We ran r2SCAN+rVV10 on Si(110) with one H on every top Si atom after H→Br exchange of 9.6 per nm² (A = 1.25 nm² per surface cell) (remark: a rebuilt layer, which a real surface needn't reach) and found that its mean Bader charge before modification of surface Si bonded to 1 Br of the added atoms is 0.50 e, its final-state mean Bader charge of surface silicon bonded to 1 added Br is 0.59 e, its mean Si–Si back-bond length before modification, for back bonds that stay intact, surface Si bonded to 1 of the added Br is 2.347 angstrom and its mean Si–Si back-bond length after modification, intact back bonds of surface Si bonded to 1 added Br is 2.345 angstrom.
We ran r2SCAN+rVV10 on GaAs(110) + 11.8 Cl/nm² (adsorbed on the bare surface) (A = 1.35 nm² per surface cell) (remark: a rebuilt layer, which a real surface needn't reach) and found that its pre-modification mean Bader charge, lifted surface As bonded to 1 added Cl is -0.63 e, its average Bader charge after modification on lifted surface As bonded to 1 added Cl is 0.38 e, its mean d(As–Ga) of intact back bonds before modification (lifted surface As bearing 1 added Cl) is 2.417 angstrom and its final mean length of the As–Ga back bonds that survive modification, for surface As lifted and bonded to 1 added Cl is 2.448 angstrom.
We ran r2SCAN+rVV10 on fluorinated monoclinic HfO2(001), with 7.6 bridging F per nm², after replacing 5.7 O per nm² by 2 F each (1.05 nm² cell) (remark: the starting surface has a lower form) and found that its mean Bader charge before modification of surface Hf bonded to 2 F of the added atoms is 2.75 e, its final-state mean Bader charge of surface hafnium bonded to 2 added F is 2.82 e, its avg. length of intact Hf–F/Hf–O back bonds, before modification, surface Hf binding 2 added F is 2.153 angstrom and its post-modification mean length of intact back-bonds to F and O at surface Hf sites with 2 added F is 2.135 angstrom.
When surface-hydroxylated hexagonal La2O3(0001) with a rearranged, OH-bearing structure, after replacement of 5.0 × 10¹⁴ OH/cm² with F (A = 1.20 nm² per surface cell) is calculated with r2SCAN+rVV10, the mean Bader charge before modification of surface La bonded to 2 F of the added atoms is 2.13 e, the final-state mean Bader charge of surface lanthanum bonded to 2 added F is 2.16 e, the mean La–O back-bond length before modification, for back bonds that stay intact, surface La bonded to 2 of the added F is 2.523 angstrom and the mean bond distance from surface La carrying 2 added F to its back-bonded O neighbors, intact bonds, after modification is 2.514 angstrom.
We ran r2SCAN+rVV10 on amorphous InGaZnO4 with 3.4 HBr nm⁻² adsorbed on the clean surface (A = 1.16 nm² per surface cell) (remark: a rebuilt layer, which a real surface needn't reach; one patch of a glass that a learned potential made) and found that its mean Bader charge before modification of surface Zn bonded to 1 Br of the added atoms is 1.28 e, its final-state mean Bader charge of surface zinc bonded to 1 added Br is 1.24 e, its mean Zn–O back-bond length before modification, for back bonds that stay intact, surface Zn bonded to 1 of the added Br is 1.917 angstrom and its mean bond distance from surface Zn carrying 1 added Br to its back-bonded O neighbors, intact bonds, after modification is 1.951 angstrom.
We ran r2SCAN+rVV10 on hydroxylated (-111)-oriented monoclinic ZrO2 with 4.5 bridging OH nm⁻², plus 4.5 adsorbed HCl nm⁻² (A = 1.33 nm² per surface cell) (remark: a rebuilt layer, which a real surface needn't reach) and found that its mean Bader charge before modification of surface O bonded to 1 H of the added atoms is -1.28 e, its final-state mean Bader charge of surface oxygen bonded to 1 added H is -1.29 e, its mean O–Zr back-bond length before modification, for back bonds that stay intact, surface O bonded to 1 of the added H is 2.139 angstrom and its mean bond distance from surface O carrying 1 added H to its back-bonded Zr neighbors, intact bonds, after modification is 2.275 angstrom.
We ran r2SCAN+rVV10 on initially unpassivated, dimerized germanium (100) in the buckled p(2×2) structure, after adsorbing 3.1 fluorine atoms per nm² (A = 1.28 nm² per surface cell) and found that its mean Bader charge before modification of surface Ge bonded to 1 F of the added atoms is 0.07 e, its final-state mean Bader charge of surface germanium bonded to 1 added F is 0.68 e, its mean Ge–Ge back-bond length before modification, for back bonds that stay intact, surface Ge bonded to 1 of the added F is 2.500 angstrom and its mean Ge–Ge back-bond length after modification, intact back bonds of surface Ge bonded to 1 added F is 2.479 angstrom.
We ran r2SCAN+rVV10 on TiN(100) + 11.2 F/nm² (adsorbed on the bare surface) (A = 0.71 nm² per surface cell) (remark: the slab may be too thin) and found that its mean Bader charge before modification of surface Ti bonded to 1 F of the added atoms is 1.84 e, its final-state mean Bader charge of surface titanium bonded to 1 added F is 2.10 e, its mean Ti–N back-bond length before modification, for back bonds that stay intact, surface Ti bonded to 1 of the added F is 2.092 angstrom and its mean bond distance from surface Ti carrying 1 added F to its back-bonded N neighbors, intact bonds, after modification is 2.169 angstrom.
We ran r2SCAN+rVV10 on the Ni(100) surface carrying 16.7 adsorbed nitrogen atoms per nm², with no termination before adsorption (A = 0.96 nm² per surface cell) (remark: a rebuilt layer, which a real surface needn't reach; its electronic state is in doubt) and found that its mean Bader charge before modification of surface Ni bonded to 2 N of the added atoms is 0.00 e, its final-state mean Bader charge of surface nickel bonded to 2 added N is 0.47 e, its mean Ni–Ni back-bond length before modification, for back bonds that stay intact, surface Ni bonded to 2 of the added N is 2.438 angstrom and its mean Ni–Ni back-bond length after modification, intact back bonds of surface Ni bonded to 2 added N is 2.647 angstrom.
When the Pt(111) surface carrying 22.5 adsorbed oxygen atoms per nm², with no termination before adsorption (A = 0.80 nm² per surface cell) is calculated with r2SCAN+rVV10 (remark: a rebuilt layer, which a real surface needn't reach; r2SCAN+rVV10's magnetism here may be an artefact), the pre-modification mean Bader charge, lifted surface Pt bonded to 6 added O is -0.05 e, the average Bader charge after modification on lifted surface Pt bonded to 6 added O is 1.57 e, the average length of the intact Pt–Pt back bonds before surface modification, for a lifted surface Pt that binds 6 added O is 2.776 angstrom and the bond length d_avg after modification (unbroken backbonds to Pt neighbors, lifted surface Pt coordinated to 6 added O) is 3.185 angstrom.
We ran r2SCAN+rVV10 on initially bare bixbyite In2O3(111), after adsorbing 5.1 HBr per nm² (1.78 nm² cell) (remark: a rebuilt layer, which a real surface needn't reach) and found that its pre-modification mean Bader charge, lifted surface In bonded to 3 added Br is 1.91 e, its average Bader charge after modification on lifted surface In bonded to 3 added Br is 1.56 e, its mean d(In–O) of intact back bonds before modification (lifted surface In bearing 3 added Br) is 2.146 angstrom and its final mean length of the In–O back bonds that survive modification, for surface In lifted and bonded to 3 added Br is 2.083 angstrom.
When wurtzite-phase ZnO(0001), hydroxylated at 5.6 bridging OH per nm², with a subsequently adsorbed load of 1.8 HF per nm² (A = 1.08 nm² per surface cell) is calculated with r2SCAN+rVV10 (remark: a rebuilt layer, which a real surface needn't reach; the polar slab has an unscreened field), the mean Bader charge before modification of surface O bonded to 1 H of the added atoms is -1.25 e, the final-state mean Bader charge of surface oxygen bonded to 1 added H is -1.26 e, the mean O–Zn back-bond length before modification, for back bonds that stay intact, surface O bonded to 1 of the added H is 2.147 angstrom and the mean bond distance from surface O carrying 1 added H to its back-bonded Zn neighbors, intact bonds, after modification is 2.048 angstrom.
When a MoS2 monolayer with an O adatom density of 11.5 nm⁻² (A = 1.40 nm² per surface cell) is calculated with r2SCAN+rVV10 (remark: a rebuilt layer, which a real surface needn't reach), the mean Bader charge before modification of surface Mo bonded to 1 O of the added atoms is 1.33 e, the final-state mean Bader charge of surface molybdenum bonded to 1 added O is 1.51 e, the mean Mo–S back-bond length before modification, for back bonds that stay intact, surface Mo bonded to 1 of the added O is 2.403 angstrom and the mean bond distance from surface Mo carrying 1 added O to its back-bonded S neighbors, intact bonds, after modification is 2.404 angstrom.
We ran r2SCAN+rVV10 on a rearranged configuration of a-Si3N4 with surface NH2 and NH after HF adsorption at 1.7 molecules/nm² (A = 1.16 nm² per surface cell) (remark: a rebuilt layer, which a real surface needn't reach; one patch of a glass that a learned potential made) and found that its mean Bader charge before modification of surface Si bonded to 1 F of the added atoms is 3.21 e, its final-state mean Bader charge of surface silicon bonded to 1 added F is 3.26 e, its mean Si–N back-bond length before modification, for back bonds that stay intact, surface Si bonded to 1 of the added F is 1.707 angstrom and its mean bond distance from surface Si carrying 1 added F to its back-bonded N neighbors, intact bonds, after modification is 1.709 angstrom.
When AlN(10-10), with one NH2 on each top Al and one H on each top N, after adsorbing 8.6 HF per nm² (0.93 nm² cell) is calculated with r2SCAN+rVV10 (remark: a rebuilt layer, which a real surface needn't reach), the mean Bader charge before modification of surface Al bonded to 1 F of the added atoms is 2.51 e, the final-state mean Bader charge of surface aluminum bonded to 1 added F is 2.54 e, the mean Al–N back-bond length before modification, for back bonds that stay intact, surface Al bonded to 1 of the added F is 1.898 angstrom and the mean bond distance from surface Al carrying 1 added F to its back-bonded N neighbors, intact bonds, after modification is 1.866 angstrom.
When InP(110) + 2.7 H/nm² (adsorbed on the bare surface) (A = 1.47 nm² per surface cell) is calculated with r2SCAN+rVV10, the mean Bader charge before modification of surface P bonded to 1 H of the added atoms is -0.82 e, the final-state mean Bader charge of surface phosphorus bonded to 1 added H is -0.17 e, the mean P–In back-bond length before modification, for back bonds that stay intact, surface P bonded to 1 of the added H is 2.528 angstrom and the mean bond distance from surface P carrying 1 added H to its back-bonded In neighbors, intact bonds, after modification is 2.574 angstrom.
When a rearranged form of bare C54-TiSi2(001), after adsorbing 15.3 H per nm² (A = 1.57 nm² per surface cell) is calculated with r2SCAN+rVV10 (remark: a rebuilt layer, which a real surface needn't reach), the mean Bader charge before modification of surface Si bonded to 2 H of the added atoms is -0.59 e, the final-state mean Bader charge of surface silicon bonded to 2 added H is 0.57 e, the mean length of the intact back bonds to Si, Ti before the modification (surface Si bonded to 2 H of the added atoms) is 2.576 Å and the mean length of the intact back bonds to Si, Ti after the modification (surface Si bonded to 2 H of the added atoms) is 2.612 Å.
When an originally pristine α-quartz SiO2(0001) siloxane surface that has adsorbed 2.8 HCl per square nanometer (A = 1.44 nm² per surface cell) is calculated with r2SCAN+rVV10 (remark: a rebuilt layer, which a real surface needn't reach), the mean Bader charge before modification of surface Si bonded to 1 Cl of the added atoms is 3.35 e, the final-state mean Bader charge of surface silicon bonded to 1 added Cl is 3.30 e, the mean Si–O back-bond length before modification, for back bonds that stay intact, surface Si bonded to 1 of the added Cl is 1.607 angstrom and the mean bond distance from surface Si carrying 1 added Cl to its back-bonded O neighbors, intact bonds, after modification is 1.610 angstrom.
We ran r2SCAN+rVV10 on initially bare MgO(100), after adsorbing 8.5 HCl per nm² (1.41 nm² cell) (remark: a rebuilt layer, which a real surface needn't reach) and found that its mean Bader charge before modification of surface O bonded to 1 H of the added atoms is -1.74 e, its final-state mean Bader charge of surface oxygen bonded to 1 added H is -1.49 e, its mean O–Mg back-bond length before modification, for back bonds that stay intact, surface O bonded to 1 of the added H is 2.104 angstrom and its mean bond distance from surface O carrying 1 added H to its back-bonded Mg neighbors, intact bonds, after modification is 2.108 angstrom.
We ran r2SCAN+rVV10 on the Al(110) surface carrying 6.7 adsorbed fluorine atoms per nm², with no termination before adsorption (A = 0.90 nm² per surface cell) (remark: a rebuilt layer, which a real surface needn't reach) and found that its mean Bader charge before modification of surface Al bonded to 1 F of the added atoms is -0.03 e, its final-state mean Bader charge of surface aluminum bonded to 1 added F is 0.53 e, its mean Al–Al back-bond length before modification, for back bonds that stay intact, surface Al bonded to 1 of the added F is 2.799 angstrom and its mean Al–Al back-bond length after modification, intact back bonds of surface Al bonded to 1 added F is 2.835 angstrom.
When the (2×1) O/Mo(110) surface (1/2 ML O in 3-fold hollows) with an additional 10.7 adsorbed Cl per nm² (A = 1.12 nm² per surface cell) is calculated with r2SCAN+rVV10 (remark: a rebuilt layer, which a real surface needn't reach), the pre-modification mean Bader charge, lifted surface Mo bonded to 4 added Cl is 0.37 e, the average Bader charge after modification on lifted surface Mo bonded to 4 added Cl is 1.81 e, the mean length of the intact back bonds to Mo, O before the modification (lifted surface Mo bonded to 4 Cl of the added atoms) is 2.532 Å and the mean length of the intact back bonds to Mo, O after the modification (lifted surface Mo bonded to 4 Cl of the added atoms) is 2.606 Å.
When amorphous Al2O3 with 5.4 HCl nm⁻² adsorbed on the clean surface (A = 1.11 nm² per surface cell) is calculated with r2SCAN+rVV10 (remark: a rebuilt layer, which a real surface needn't reach; one patch of a glass that a learned potential made), the mean Bader charge before modification of surface O bonded to 1 H of the added atoms is -1.70 e, the final-state mean Bader charge of surface oxygen bonded to 1 added H is -1.51 e, the mean O–Al back-bond length before modification, for back bonds that stay intact, surface O bonded to 1 of the added H is 1.710 angstrom and the mean bond distance from surface O carrying 1 added H to its back-bonded Al neighbors, intact bonds, after modification is 1.866 angstrom.
We ran r2SCAN+rVV10 on GaN(0001), with OH on three in four of the top Ga atoms and H2O on the rest, after adsorbing 3.8 HF per nm² (1.05 nm² cell) (remark: a rebuilt layer, which a real surface needn't reach; the polar slab has an unscreened field; the starting surface has a lower form) and found that its mean Bader charge before modification of surface Ga bonded to 1 F of the added atoms is 1.74 e, its final-state mean Bader charge of surface gallium bonded to 1 added F is 1.78 e, its mean Ga–N back-bond length before modification, for back bonds that stay intact, surface Ga bonded to 1 of the added F is 1.944 angstrom and its mean bond distance from surface Ga carrying 1 added F to its back-bonded N neighbors, intact bonds, after modification is 1.926 angstrom.
When the Cu(110) surface carrying 16.7 adsorbed oxygen atoms per nm², with no termination before adsorption (A = 0.72 nm² per surface cell) is calculated with r2SCAN+rVV10 (remark: a rebuilt layer, which a real surface needn't reach; r2SCAN+rVV10's magnetism here may be an artefact), the pre-modification mean Bader charge, lifted surface Cu bonded to 2 added O is -0.01 e, the average Bader charge after modification on lifted surface Cu bonded to 2 added O is 0.68 e, the average length of the intact Cu–Cu back bonds before surface modification, for a lifted surface Cu that binds 2 added O is 2.478 angstrom and the bond length d_avg after modification (unbroken backbonds to Cu neighbors, lifted surface Cu coordinated to 2 added O) is 2.769 angstrom.